Calculated properties

PBEsol predicts that N substituting for S in Tl3VS4 (I-43m) (1 in 16) has an a of 7.368 Å, an average nearest-neighbor distance at the doped site of 1.648 Å and a relative change in volume per atom of -2.717 %.
PBE+D3 gives the (100) face of α-Bi2O3 (P21/c, no. 14) (thickness t = 10.8 Å) an ionization energy of 4.47 eV.
rigid-ion Morse (force field) predicts that SnZnO3 (C2/m, no. 12) has a V/N of 12.1 Å3/atom.
WC predicts that PtNiCo4Fe6 (C2/m, no. 12) has a N(E) within ~0.4 eV of EF of 1.047 states/eV per atom, a spin polarization P close to the Fermi level of -47.80 % and a maximum spin magnetic moment on a single atom of 2.646 μ_B.
LDA gives the (100) face of CuLiBr2 (Pmn21, no. 31) (thickness t = 4.0 Å) a conduction band minimum below the vacuum level of 2.60 eV.
PBE gives a neutral vacancy on the Si sublattice (site 2 of 2) in ordered Ge0.25Si0.75O2 (Cmmm, no. 65) (24-atom cell, chemical potentials of the pure elements) a formation energy E_f of 13.40 eV.
PBEsol+D3 gives the (100) face of GeSi2N4 (P21/m, no. 11) (thickness t = 13.5 Å) an ionization energy of 6.88 eV.
PBEsol gives the (100) face of AlCr2As (P21, no. 4) (thickness t = 9.3 Å) (remark: doubtful) a mean nearest-neighbour distance of 2.394 Å, an extent of the slab's atomic coordinates along the surface normal of 8.730 Å and a minimum interatomic distance of 2.239 Å.
optB86b-vdW gives Fe (I4/mmm) a N(E) within ~0.4 eV of EF of 1.335 states/eV per atom and a maximum spin magnetic moment on a single atom of 1.496 μ_B. As measured, Fe (fcc, Fm-3m) has an ordered moment of 0.7 μB (for Fe, metastable fcc phase).
PBE+D3(BJ) predicts that BiKF6 (Ia-3, no. 206) has a computed maximum bandgap in the neighbourhood of the Fermi energy of 5.022 eV and a computed gap between the highest occupied and lowest unoccupied levels of 2.980 eV.
PBEsol predicts that an Au-for-Mg substitution in ordered Mg0.25Cd0.75S (R3m, no. 160) (sublattice concentration 1/4) has an energy of substitution of 3.99 eV.
PBEsol predicts that the (001) face of tetragonal Cu2S (thickness t = 13.0 Å) has an E_surf of 0.62 J/m².
PET-OMat-S (machine-learned potential) gives Pd2CoIrAs2 (Pmn21, no. 31) an enthalpy of formation of -0.26 eV per atom.
LDA predicts that Sb2Se3 (Pnma, no. 62) has a computed E_gap of 0.71 eV. In the lab, it shows a band gap of 1.2 eV (orthorhombic).
LDA predicts that the (001) surface of TiB (Pnma) (6.7 Å film) has a N(E) within ~0.2 eV of EF of 0.810 states/eV per atom.
PBE predicts that PbHgS2 (P4/mmm, no. 123) has a N(E) within ~0.4 eV of EF of 0.213 states/eV per atom.
PBEsol gives Al2B2PN3 (Fmm2, no. 42) (remark: doubtful: the cell and its end members may not have kept one structure) an AlBN2–AlBP2 mixing energy (P-4m2 endmembers as reference) of 268.5 meV/atom.
LDA predicts that NbTa2Si6 (C222, no. 21) has a N(E) within ~0.4 eV of EF of 0.308 states/eV per atom.
HSEsol predicts that a sheet of 2H-SnS2 (2 monolayers) has a conduction band minimum below the vacuum level of 5.07 eV. Experimentally, SnS2 (P-3m1) has an electron affinity of 4.24 eV.
r2SCAN gives a Sb-for-Si substitution in Mg2GeSiN4 (P21, no. 4) (sublattice concentration 1/4) a computed maximum bandgap in the neighbourhood of the Fermi energy of 2.872 eV and a computed gap between the highest occupied and lowest unoccupied levels of 0.000 eV.
PBEsol gives GeO2 (P1, no. 1) (remark: doubtful) a mean nearest-neighbour distance of 1.750 Å and a mean Ge–neighbor distance (4 nearest neighbors) of 1.755 Å.
PBE0@PBE gives a neutral Se-on-S antisite (next to 3 In) in Ga3InSe2S2 (P3m1, no. 156) (supercell of 32 atoms) a computed maximum bandgap in the neighbourhood of the Fermi energy of 2.311 eV and a computed gap between the highest occupied and lowest unoccupied levels of 2.311 eV.
HSE06@PBE predicts that the (111) surface of diamond cubic Si (Fd-3m) (6.3 Å film, hydrogen-capped) has a conduction band minimum below the vacuum level of 3.20 eV.
PBE predicts that Co2B (I4/mcm) has an a of 4.960 Å and a c-axis lattice parameter of 4.266 Å. Experimentally, Co2B (I4/mcm) has a = 5.016, c = 4.22 Å (CuAl2 type, X-ray powder diffraction).